Calculations on WSe3 (space group P-421m) (-1.6% biaxial strain in the (001) plane) with GFN1-xTB (tight binding) (remark: doubtful: it relaxed to a cell whose proportions differ from the given one's by over 8%) yield a strain energy of 0.633 meV/atom and a mean in-plane stress σ_∥ (positive = tensile) of -0.169 GPa.
With MACE-MPA-0 (machine-learned potential), we obtain for TiWO5 (space group Amm2) (-1.5% biaxial strain in the (010) plane) (remark: doubtful) a strain energy of 8.020 meV/atom and a mean in-plane stress σ_∥ (positive = tensile) of -6.470 GPa.